With DFT-HSE06, we obtain for Mg2Cd2S3Se [Cm] a calculated maximum gap around the Fermi energy of 2.807 eV and a calculated ε(lowest unoccupied) − ε(highest occupied) of 2.807 eV. Calculations on a Co-on-Ti substitution (CoTi) (site 2 of 3) in Ti2S3 (titanium(III) sulfide) [R-3] (site fraction 1/12) with HSE12s (remark: doubtful) yield a cell spin magnetic moment of 1 Bohr magnetons. Calculations on a neutral Nb vacancy (7-fold site) in Nb5Si4 [P63/mcm] (36-atom cell, Nb-rich) with DFT-HSE06 (remark: doubtful: it includes the strain energy of another functional's geometry) yield a defect formation energy of 2.0 eV. Calculations on the (110) surface plane of Sc5AuAl4 [P4/mmm] (9.5 Å slab) with DFT-r2SCAN yield a surface formation energy of 1.3 J/m².